Calculated properties

Q: What does LDA give for RP Ba4Zr3O10 ((001) film, biaxial ε = +2%, Cmce structure, a and b (a ≤ b) along the ideal RP cell) (remark: not checked against measurements; its symmetry isn't settled)?
A: The lattice constant a is 4.233 Å, the lattice constant b is 4.233 Å, the lattice constant c is 29.360 Å, the volume per formula unit is 263.08 Å³ and the mean bond angle at the anions that join octahedra is 172.3 degrees.

Q: What does r2SCAN give for ZB AlN containing 4.17% calcium and 4.17% germanium (cation basis) (fully relaxed Al44Ca2Ge2N48 supercell, one special quasi-random structure) (remark: not checked against measurements)?
A: The lattice constant a is 4.408 Å.

Q: What does HSE06 give for polar orthorhombic (Pca21) ZrO2 with Ca on 6.25% of the cation sites and Mo on 6.25% of the cation sites (fully relaxed Zr28Ca2Mo2O64 supercell, one special quasi-random structure) (remark: not checked against measurements)?
A: The lattice constant a is 5.306 Å, the lattice constant b is 5.070 Å and the lattice constant c is 5.100 Å.

Q: What does LDA give for ZB Zn0.67Mg0.33O containing indium dopants on 8.33% of cation sites and compensating cation vacancies at a site fraction of 4.17% (fully relaxed Zn26Mg16In4O48 supercell, one special quasi-random structure) (remark: not checked against measurements)?
A: The lattice constant a is 4.539 Å.

Q: What does LDA give for zinc-blende ZnO doped with 8.33% Na on the cation sublattice and compensated by 4.17% vacancies on the O sublattice (fully relaxed Zn44Na4O46 supercell, one special quasi-random structure) (remark: not checked against measurements)?
A: The lattice constant a is 4.520 Å.

Task: estimate the LDA result for (Ti, Li)-codoped rock-salt MgO (2 Ti and 4 Li replacing Mg, 16 formula units) (most favorable arrangement found, cell and ions relaxed, space group C2/m, referred to pseudo-cubic axes a ≤ b ≤ c) (remark: not checked against measurements).
Answer: lattice constant a 4.130 Å, lattice constant b 4.130 Å, lattice constant c 4.146 Å, volume per formula unit 17.68 Å³ and largest deviation of a cell angle from 90° 0.1 degrees

Task: estimate the LDA result for rock salt ZnO with Y on 8.33% of the cation sites and compensating vacancies on 4.17% of the cation sites (stress-free, one quasi-random Zn42Y4O48 cell) (remark: not checked against measurements).
Answer: lattice constant a 4.265 Å

Task: estimate the r2SCAN+rVV10 result for AlN in the flat-layer P6_3/mmc-type hexagonal structure (planarity imposed), with Ca on 16.7% and Ti on 16.7% of cation sites (epitaxial constraint: wurtzite-phase (0001), biaxial strain 0%, single quasirandom configuration, Al32Ca8Ti8N48) (remark: not checked against measurements).
Answer: lattice constant a 3.250 Å and lattice constant c 4.542 Å

Task: estimate the r2SCAN result for ZB Zn0.67Mg0.33O containing scandium dopants on 8.33% of cation sites and compensating cation vacancies at a site fraction of 4.17% (fully relaxed Zn26Mg16Sc4O48 supercell, one special quasi-random structure) (remark: not checked against measurements).
Answer: lattice constant a 4.584 Å

Q: What does HSE06 give for wurtzite ZnS with Mg on 41.7% of the cation sites (stress-free, one quasi-random Zn28Mg20S48 cell) (remark: not checked against measurements)?
A: The lattice constant a is 3.913 Å and the lattice constant c is 6.361 Å.

Q: What does r2SCAN+rVV10 give for ZB GaN containing 2.08% lithium and 4.17% hafnium (cation basis) (fully relaxed Ga45Hf2LiN48 supercell, one special quasi-random structure) (remark: not checked against measurements)?
A: The lattice constant a is 4.510 Å.

Q: What does LDA give for zb-ZnO:Mn with Mn on 8.33% of cation sites (fully relaxed Zn44Mn4O48 supercell, one special quasi-random structure) (remark: not checked against measurements)?
A: The lattice constant a is 4.502 Å.

Task: estimate the HSE06 result for strontium- and hafnium-codoped wurtzite GaN, with 8.33% and 8.33% of cation sites occupied, respectively (fully relaxed Ga40Sr4Hf4N48 supercell, one special quasi-random structure) (remark: not checked against measurements).
Answer: lattice constant a 3.285 Å and lattice constant c 5.262 Å

Q: What does r2SCAN+rVV10 give for Al0.67Sc0.33N in the flat-layer P6_3/mmc-type hexagonal structure (planarity imposed), with Zn on 2.08% and Si on 2.08% of cation sites (fully relaxed Al30Sc16SiZnN48 supercell, one special quasi-random structure) (remark: not checked against measurements)?
A: The lattice constant a is 3.429 Å and the lattice constant c is 4.282 Å.

Q: What does r2SCAN+rVV10 give for cation-deficient wurtzite ZnO with 4.17% of cation sites vacant to compensate Zr on 4.17% of cation sites (fully relaxed Zn44Zr2O48 supercell, one special quasi-random structure) (remark: not checked against measurements)?
A: The lattice constant a is 3.247 Å and the lattice constant c is 5.137 Å.

Q: What does LDA give for rock salt-type AlN:In,Gd (12.5% In, 12.5% Gd, relative to all cations) (fully relaxed Al36In6Gd6N48 supercell, one special quasi-random structure) (remark: not checked against measurements)?
A: The lattice constant a is 4.256 Å.

Q: What does LDA give for layered hexagonal (held flat) AlN with Zr on 6.25% of the cation sites and compensating vacancies on 2.08% of the cation sites (clamped to the wurtzite phase's (0001) plane at -2% biaxial strain, one quasi-random Al44Zr3N48 cell) (remark: not checked against measurements)?
A: The lattice constant a is 3.071 Å and the lattice constant c is 4.503 Å.

Task: estimate the r2SCAN result for S-substituted zinc blende ZnO (4.17% of anion sites) (unstrained Zn48O46S2 supercell) (remark: not checked against measurements).
Answer: lattice constant a 4.585 Å

Q: What does HSE06 give for wurtzite ZnO doped with 4.17% Mn on the cation sites (fully relaxed Zn46Mn2O48 supercell, one special quasi-random structure) (remark: not checked against measurements)?
A: The lattice constant a is 3.255 Å and the lattice constant c is 5.228 Å.

Q: What does PBEsol give for rutile TiO2 codoped with 1 In_Ti and 1 P_Ti per 16 f.u. (energetically most favorable arrangement found, stress-free monoclinic cell (Cm), referred to ideal rutile axes with a ≤ b) (remark: not checked against measurements)?
A: The lattice constant a is 4.604 Å, the lattice constant b is 4.604 Å, the lattice constant c is 2.943 Å, the volume per formula unit is 31.19 Å³ and the largest deviation of a cell angle from 90° is 0.9 degrees.

Task: estimate the HSE06 result for carbon-doped polar orthorhombic HfO2 (space group Pca2_1), C on 1.56% of anion sites, compensating V_O on 1.56% of O sites (unstrained Hf32CO62 supercell) (remark: not checked against measurements).
Answer: lattice constant a 5.225 Å, lattice constant b 5.053 Å and lattice constant c 5.080 Å

Q: What does r2SCAN give for zb-GaN:Nd with Nd on 25% of cation sites (fully relaxed Ga36Nd12N48 supercell, one special quasi-random structure) (remark: not checked against measurements)?
A: The lattice constant a is 4.734 Å.